the reaction Al(N(CH3)2)2(iPr-amd)* → Al(N(CH3)2)2* + iPr-amd* on Al/Cu-terminated η2-CuAl(001) (axes b < c < a), iPr-amd: N,N'-diisopropylacetamidinate / RPBE//rev-vdW-DF2 (remark: this method puts whole depositions too far uphill) / ΔEr (each adsorbed species calculated separately) -0.59 eV
ZrSiO4 in I41/amd, La on Zr's site, charge 0, spin 1/2, about C1 symmetry, nucleus: O with 1 Si at 1.66 Å and 2 Zr at 2.21 to 2.30 Å, 2.27 Å from the atom with the most spin / DD-PBE0 on HSE06 geometries (remark: the defect's images may have set the spin's place; the sign means little, as η is near 1) / ¹⁷O quadrupolar coupling constant CQ 4.12 MHz
amorphous In-Ga oxide (In:Ga = 1:2), O atom (bonded to 1 In and 2 Ga; 3.51 Å from the defect) at an O vacancy holding one H (charge +1; as H on metal; the missing O was bonded to 1 In and 2 Ga; nearest metals Ga at 1.7 Å, In at 2.0 Å, Ga at 2.6 Å, Ga at 3.3 Å and In at 3.4 Å) / LAK on r2SCAN geometries (remark: such values missed their lab check; a learned potential made the glass) / ¹⁷O QCC (C_Q) 5.01 MHz
(Mg, Hf)-codoped w-GaN with Mg on 16.7% and Hf on 16.7% of cation sites, (0001) thin film, in-plane biaxial strain -2%, one Ga32Mg8Hf8N48 quasirandom supercell, homogeneous ferroelectric switching along the path through the planar h-BN-like configuration / DFT (PBEsol) (remark: not checked against measurements) / energy barrier to polarisation reversal, ΔEb 438.7 meV per formula unit / total energy change on polarization reversal with the dopant configuration frozen -1.2 meV per formula unit / Ps along c (ΔP/2) 130.2 μC cm⁻²
clean TiN(100), surface Ti atom (bonded to 5 N and H; 0.2 Å below the adsorbate-free surface's top heavy atom) beside the adsorbed product of the step Ta(NtBu)(NEt2)3 → Ta(NtBu)(NEt2)2* + NEt2*, at a coverage of 0.86/nm² / RPBE ΔSCF on r2SCAN+rVV10 geometries (remark: its lab check passed, but had no case like this; its calibration, in a metal, may not carry over; the product may have lower forms) / Ti 2p3/2 binding energy (referenced to the Fermi level, calibrated to one measured line) 454.71 eV
amorphous Al2O3 MIM capacitor with (110)-oriented Mo electrodes, 6.2 added O atoms per nm² and one Mo replaced by W, at interface 1 in the electrode's terminating plane, bound to 6 Mo + 3 O, defect density 8.9×10¹³ per cm² / HSE06 hybrid DFT (remark: one site in one model; a hybrid's energy for a metal is a doubtful reference; not checked against measurements) / formation energy at the electrode's Fermi level (against bcc W and bcc Mo) 0.25 eV
interstitial H in non-crystalline In-Zn oxide of metal ratio In:Zn = 2:1, N = 168 atoms, sample 6 / r2SCAN + transition-state theory (remark: a learned potential made the glass; the activation energy is too high, to judge by measurements; corrected for the glass's own relaxation) / log10 diffusion coefficient (cm²/s) of the defect with charge +1 at T = 100 °C -14.5 / log10 diffusion coefficient (cm²/s) of the defect with charge +1 at T = 200 °C -11.8 / log10 diffusion coefficient (cm²/s) of the defect with charge +1 at T = 300 °C -10.0 / log10 diffusion coefficient (cm²/s) of the defect with charge +1 at T = 400 °C -8.8
amorphous WO3, reaction W-O + H2 → W-H + H-O of one molecule with one W-O bond, at one 1.83 Å bond picked as typical, with the attacked W bonded to 6 O, and the leaving O to 2 W at an angle of 112° to the bond / rev-vdW-DF2 on r2SCAN+rVV10 geometries (remark: not checked against measurements; a learned potential made the glass; its cells are open ones, with large voids; the search is unsure in glasses with a metal) / ΔE(free molecule + empty glass → pre-reaction complex) -0.10 eV
gallium nitride (GaN), Li-Fe pair (LiGa–FeGa), ground-state configuration in each charge state / r2SCAN meta-GGA (remark: not checked against measurements) / defect relaxation volume in charge state -1 at EF = E_VBM 0.7 Å^3 / charge-state -1 relaxation volume, Fermi level pinned to the conduction band edge -5.1 Å^3 / sensitivity of the defect formation energy to biaxial tensile strain in the (001) plane, charge state -1, electron chemical potential at the VBM 0 meV/% / dE_f/dε for uniaxial stress ∥ [100] (ε > 0 in tension, q = -1, EF = E_VBM, min. over orientations) -16 meV/% / formation energy change per unit tensile strain under [100] uniaxial stress, highest value over orientations, q = -1, EF at the valence band maximum 8 meV/%
β-Si3N4(0001), surface coverage 6.0 NH2 nm⁻² and 6.0 NH nm⁻², reaction N-SiH(NMe2)2* + NH2 → N-SiH(NH2)(NMe2)* + NMe2 (ligand's substitution by a radical; following N-H* + SiH(NMe2)3 → N-SiH(NMe2)2* + HNMe2; the grafted Si is bonded to one NH of the surface), surface supercell of 1.50 nm² / transition-state theory on HSE06-D3(BJ)//r2SCAN+rVV10 with a ωB97M-V cluster correction (remark: not checked against measurements; a barrierless path may exist) / log10 r (r in s⁻¹ per free site), from the gas phase at 1 Torr and 100 °C -0.9 / log10 r (r in s⁻¹ per free site), from the gas phase at 1 Torr and 200 °C -0.3 / log10 r (r in s⁻¹ per free site), from the gas phase at 1 Torr and 300 °C 0.1 / log10 r (r in s⁻¹ per free site), from the gas phase at 1 Torr and 400 °C 0.4
N-adsorbed Ru(10-10) (θ = 8.7 N/nm², initially adsorbate-free surface), reaction 1/2 N2(g) → N(surface), cell area 0.92 nm² / rev-vdW-DF2//r2SCAN+rVV10 (remark: r2SCAN+rVV10 missed its lab check; r2SCAN+rVV10's magnetism here may be an artefact) / mean differential reaction energy over the range from zero to this coverage -0.62 eV / mean reaction energy between 6.5 nm⁻² and this coverage -0.45 eV
aqueous-phase scission of the Si-N linkage of the cluster Si(NHSiH3)2(OH)-NHSiH3 (model for Si3N4) by AcOH, associative attack at 1 molar etchant, with 3 more water molecules included explicitly / B3LYP-D4/C-PCM (remark: this method missed its lab check; ωB97M-V's Si-N barriers are far below those from measured etch rates) / Gibbs energy change at 25 °C on going from the structure at the foot of the ωB97M-V barrier to the one at its top 54.4 kJ mol⁻¹
amorphous oxide of In and Zn in the atomic ratio 1:5, O atom (bonded to 1 In and 3 Zn; 3.13 Å from the defect) at interstitial H (charge -1; as H on metal; nearest metals Zn at 1.7 Å, Zn at 1.7 Å, Zn at 1.7 Å, Zn at 3.3 Å and Zn at 3.4 Å) / r2SCAN meta-GGA (remark: not checked against measurements; a learned potential made the glass; usually not the lowest form at this charge; without the cell's charged background, about 0.2 eV higher per unit of positive charge; with the core hole its sign may differ) / initial-state O 1s binding energy relative to the average for oxygen in the defect-free film 0.22 eV / change in the atom's initial-state O 1s binding energy on introducing the defect 0.01 eV
amorphous Ga2O3, one Ne atom / transition-state theory on r2SCAN on r2SCAN+rVV10 geometries (remark: not checked against measurements; a learned potential made the glass; uncertain by an order of magnitude or more; a real film may be far more permeable; in some cells the barrier is only a lower bound for its path, or one of the path's saddles is unconfirmed, so the barrier may be too low, or a lower path may be missing) / 5-cell median of log₁₀ permeability at 25 °C in the dilute limit, with permeability in mol·m/(m²·s·Pa) -55.9 / 5-cell median of log₁₀ permeability at 200 °C in the dilute limit, with permeability in mol·m/(m²·s·Pa) -40.5 / 5-cell median of log₁₀ permeability at 400 °C in the dilute limit, with permeability in mol·m/(m²·s·Pa) -32.7
adsorbate-free Pt(111), O atom (in C5MoO5; bonded to C; O-C 1.16 Å; one of 3 alike) of reacted Mo(CO)6 (split into C5MoO5 (on Pt) and CO (on Pt)), at a coverage of 0.94/nm² / r2SCAN on r2SCAN+rVV10 geometries (remark: other products may be lower) / atoms-in-molecules (AIM) charge on O in the ground state -1.12 e / atoms-in-molecules (AIM) charge on O with the core vacancy present and its charge counted -0.73 e / Bader electrons gained by the adsorbate upon core-hole creation (overestimates the charge transfer) 0.85 / spread of the O 1s initial-state shifts across like atoms (highest minus lowest) 0.06 eV
Sb substituting for Si at the coincidence interface of tetragonal MoSi2(110) with Ta-terminated WC-type TaN(0001), substitutional on Si (3.4 Å from the interface plane, one solute per 0.71 nm²), 4:9 commensurate cells, misorientation 0.1°, TaN strains 2.8% and 2.5% / r2SCAN meta-GGA (remark: not checked against measurements; an idealized interface, with no sites tried inside the TaN) / ΔE_seg from a substitutional site in bulk MoSi2 (negative = attractive) -0.13 eV
initially bare amorphous InGaZnO4, then modified (added HF: 3.4 per nm²), recoil ejection of InF from the surface, kick along the outward normal to the group InF as a whole, which has 4 In-O bonds to the surface and whose In lies 1.92 Å below the highest atom, 1.16 nm² cell at 0 K, one trajectory after a recoil of 13.99 eV, the departing fragment being the kicked atoms with any ligands that hung on them, less any that have broken away / r2SCAN molecular dynamics (remark: a learned potential made the glass) / kinetic energy associated with the fragment's normal velocity at 11.8 fs 12.46 eV / kinetic energy associated with the fragment's normal velocity at 23.8 fs 10.42 eV / kinetic energy associated with the fragment's normal velocity at 37.3 fs 8.56 eV / kinetic energy associated with the fragment's normal velocity at 53.8 fs 6.38 eV / kinetic energy associated with the fragment's normal velocity at 70.3 fs 4.42 eV / kinetic energy associated with the fragment's normal velocity at 92.8 fs 3.01 eV
cadmium telluride (CdTe), interstitial Al (Al_i) / r2SCAN+rVV10 with HSE06 band edges (remark: a lower state may be missing) / most positive stable charge state 3 e / minimum stable charge state 0.00 e
protonolysis reaction SiH3F(g) + H2(g) → SiH4(g) + HF(g) / ωB97M-V//ωB97X-D3(BJ) / heat of reaction ΔH at 298 K 112.7 kJ mol⁻¹ / reaction free energy ΔG at 100 °C and 1 bar 109.4 kJ mol⁻¹ / reaction free energy ΔG at 200 °C and 1 bar 108.6 kJ mol⁻¹ / reaction free energy ΔG at 300 °C and 1 bar 108.0 kJ mol⁻¹ / reaction free energy ΔG at 400 °C and 1 bar 107.6 kJ mol⁻¹
ligand loss from adsorbed Ti(N(CH3)2)3 to adsorbed Ti(N(CH3)2)2 plus adsorbed N(CH3)2 on the Si/Ti-terminated (0001) surface of Ti5Si3 / optB88-vdW//rev-vdW-DF2 (remark: this method puts whole depositions too far uphill; the program warned about an electronic state) / ΔEr (each adsorbed species calculated separately) -0.23 eV
sapphire (alumina), Zr-Zr pair (ZrAl–ZrAl), charge +1, spin 1/2, about D3 symmetry, nucleus: Al with 6 O at 1.81 to 2.00 Å, 2.93 Å from the atom with the most spin, mean of 6 alike / HSE06 hybrid DFT (remark: the isotropic part lacks core polarization) / principal ²⁷Al hyperfine coupling of smallest magnitude 2.50 MHz / ²⁷Al principal hyperfine constant Aii (middle in magnitude) 2.67 MHz / principal ²⁷Al hyperfine coupling of largest magnitude 3.78 MHz
bare Mo(110), C atom (bonded to 2 H and O, and to 2 Mo of the surface) of intact adsorbed HCHO, coverage 0.89 per nm² / r2SCAN on r2SCAN+rVV10 geometries / atoms-in-molecules (AIM) charge on C in the ground state 0.03 e / atoms-in-molecules (AIM) charge on C with the core vacancy present and its charge counted -0.73 e / Bader electrons gained by the adsorbate upon core-hole creation (overestimates the charge transfer) 0.68
gaseous V(vinyl)4, name: tetravinylvanadium / binary-encounter-Bethe (BEB) theory on G0W0 levels//ωB97X-D3(BJ) (remark: not checked against measurements) / total electron impact ionisation cross-section at 10 eV 0.222 Å² / total electron impact ionisation cross-section at 12 eV 2.09 Å² / total electron impact ionisation cross-section at 15 eV 5.21 Å² / total electron impact ionisation cross-section at 20 eV 11.0 Å² / total electron impact ionisation cross-section at 30 eV 19.0 Å² / total electron impact ionisation cross-section at 50 eV 25.2 Å²
Si(OH)3-N(SiH3)2 + H3PO4 reaction in water (Si–N bond breaking, silicon nitride cluster model), associative attack at 1 molar etchant, with 3 more water molecules included explicitly / LC-ωPBE-D3(BJ)/SMD//B3LYP-D4 (remark: this method missed its lab check) / relative Gibbs energy of the pre-reactive complex (25 °C, separated reactants as zero) 15.3 kJ mol⁻¹
clean GaAs(110), F atom (bonded to Ga of the surface) of reacted F2 (split into F (on As) and F (on Ga)), at a coverage of 0.74/nm² / r2SCAN ΔSCF on r2SCAN+rVV10 geometries (remark: its lab check passed, but had no case like this; other products may be lower) / F 1s BE (vs. E_vac of the adsorbate-free surface, one-point calibration to experiment) 688.15 eV
α-cristobalite SiO2(101) with 4.9 single silanols per nm², reaction O-Co(iPr-amd)* + H2O → O-Co(OH)* + HiPr-amd (co-reactant's ligand exchange; following O-H* + Co(iPr-amd)2 → O-Co(iPr-amd)* + HiPr-amd; the grafted Co is bonded to one O and one OH of the surface; iPr-amd = N,N'-diisopropylacetamidinato), 1.63 nm² cell / RPBE//r2SCAN+rVV10 (remark: r2SCAN+rVV10 missed its lab check on barriers; a lower path may exist; the reference surface isn't in its lowest form; the reference surface relaxed to a lower form) / forward reaction barrier from the adsorbed state 0.17 eV / apparent activation energy (TS relative to the separated reactants) -0.11 eV / reverse reaction barrier relative to the adsorbed product state 0.35 eV / overall activation energy, largest rise from any state to a later one, with desorption included 0.37 eV
zincblende Si0.5Ge0.5 in F-43m, Zn replacing Si (ZnSi), an ordered alloy, charge -1, spin 1/2, about Cs symmetry, nucleus: Si with 4 Ge at 2.40 to 2.41 Å, 6.05 Å from the atom with the most spin, mean of 2 alike / r2SCAN on HSE06 geometries (remark: probably depends on the cell's size; the isotropic part lacks core polarization) / isotropic hyperfine interaction with the ²⁹Si nucleus -12.4 MHz / silicon-29 dipolar hyperfine coupling constant (A∥ − A_iso)/2 -3.94 MHz
the aqueous cleavage of the Si-Si bond of Si(OH)3-SiH2F (a cluster model of silicon) by HF2⁻, 3 further explicit waters, etchant at 1 mol/L, associative path / r2SCAN-D4/SMD//B3LYP-D4 (remark: this method missed its lab check) / activation free energy at 25 °C (largest rise from the reactants or any earlier minimum) 53.9 kJ mol⁻¹ / log10 of the pseudo-first-order Eyring rate constant per bond in s⁻¹ at 25 °C and 1 mol/L etchant 3.4
Si2H6* → SiH3SiH2* + H* on Ni/Si-terminated NiSi(111) with 1.9 Me-amd per nm², 1.54 nm² cell, Me-amd: N,N'-dimethylacetamidinate / harmonic transition-state theory on r2SCAN+rVV10//rev-vdW-DF2 (remark: the same calculation in rev-vdW-DF2 missed its lab check on clean surfaces' barriers; an adsorbed state may be short-lived; the layer rearranges into a higher form than its reference, and a lower one may exist; the search may have missed a lower arrangement of the layer; getting through the layer probably has a higher barrier) / log10 k_fwd (s⁻¹) at 200 °C 11.3 / log10 k_fwd (s⁻¹) at 300 °C 11.3 / log10 k_fwd (s⁻¹) at 400 °C 11.3
SiO2 on (11-20)-oriented SiC (4H polytype), C atom (bonded to 1 C at 1.56 Å and 3 Si at 1.92 to 1.95 Å; 1.7 Å from the defect's centre; 5.5 Å into the 4H-SiC from the interface) at a Si vacancy (charge +1; spin moment 1 μB; 6.8 Å into the 4H-SiC from the interface) in a stack / HSE06 hybrid DFT (remark: one small model of the interface; atoms move off their sites) / ground-state IAO charge of C -0.75 e
HCHO on Rh(100) / RPBE//rev-vdW-DF2 (remark: the same calculation in rev-vdW-DF2 missed its lab check) / Ead (negative = bound) -0.63 eV / formation energy relative to CH4(g), H2O(g) and H2(g) 1.73 eV
diamond:Sb (Fd-3m host, 1.56% Sb occupancy of the C sites, 2.8×10²¹ dopants per cm³), periodic charge-neutral doping, pristine r2SCAN lattice constants, SOC not included / LAK on r2SCAN geometries (remark: not checked against measurements) / free-electron-to-donor ratio n/ND 1